Ti$_{2}$V$_{2}$CN$_{3}$ (R$\bar{3}$m); MACE-MPA-0 (machine-learned potential); Hill-averaged shear modulus G$_{H}$ 150.4 GPa; VRH Young's modulus 380.2 GPa; elastic tensor component C$_{11}$ 462.1 GPa; elastic tensor component C$_{12}$ 177.8 GPa; elastic tensor component C$_{13}$ 180.1 GPa; elastic tensor component C$_{33}$ 415.2 GPa
Ga4Al3P7 (I-4m2); PBEsol; Hill-averaged shear modulus G$_{H}$ 49.54 GPa; VRH Young's modulus 124.6 GPa; elastic tensor component C$_{11}$ 161.4 GPa; elastic tensor component C$_{12}$ 33.30 GPa